crystal, system, theory, remark, areal density of Ti(film)–Ir(electrode) contacts [per nm²], closest Ti(film)···Ir(electrode) contact [Å], mean contact distance d(Ti_film–Ir_electrode) [Å]
a shorted capacitor of tetragonal (P4mm) PbZr0.5Ti0.5O3 (001) between Ir(001) electrodes, "16 cation planes thick, ending in (Zr,Ti)O2 below and PbO above, ordered alloy, fcc Ir strained to fit the film, abrupt single-domain model, polarized toward the top interface, at the interface that the polarization points away from", r2SCAN+rVV10, not checked against measurements, 12.6, 3.12, 3.13